Simulation summary

a single Nb adatom on bare C54-TiSi2(001) (including reactions with the surface) was studied in RPBE (remark: the same calculation in r2SCAN+rVV10 missed its lab check; may include a change of the surface itself; it reacts with the surface, and a lower structure may well be missing; the thin slab distorts; the surface is metastable, as it has a lower form), where its atomic binding energy to the surface, referenced to the atom in vacuum (positive if bound) equals 7.85 eV.

Within HSE06+D3(BJ)//r2SCAN+rVV10, a single Ta adatom on monolayer 1T-SnS2 (including any reaction with the surface) (remark: the same calculation in r2SCAN+rVV10 missed its lab check; it reacts with the surface, and a lower structure may well be missing; the program warned about an electronic state) is found to have an atomic binding energy to the surface, referenced to the atom in vacuum (positive if bound) of 7.01 eV.

Fe_1 on clean InP(110) (including reactions with the surface) was studied in HSE06+D3(BJ)//r2SCAN+rVV10 (remark: the same calculation in r2SCAN+rVV10 missed its lab check; an atom lies within the surface; it reacts with the surface, and a lower structure may well be missing), where its atomic binding energy to the surface, referenced to the atom in vacuum (positive if bound) equals 3.25 eV.

a single Pt adatom on monolayer MoSe2 (unreacted with the surface) was studied in HSE06+D3(BJ)//r2SCAN+rVV10 (remark: the same calculation in r2SCAN+rVV10 missed its lab check), where its atomic binding energy to the surface, referenced to the atom in vacuum (positive if bound) equals 2.95 eV.